H interstitial in amorphous In-Ga-Mg-O (In:Ga:Mg = 1:1:1), mean over 4 sites with 1 In and 1 Mg nearby | HSE06 (remark: a learned potential made the glass; probably too shallow; leaves out levels buried in the valence band) | filled H KS level vs. CBM, -1 charge state: -2.53 eV
interstitial H in amorphous In-Hf-O with an In/Hf atomic ratio of 5/1, per-site values, averaged | HSE06 (remark: a learned potential made the glass; probably too shallow; leaves out levels buried in the valence band, so may be too shallow) | filled H KS level vs. CBM, -1 charge state: -2.03 eV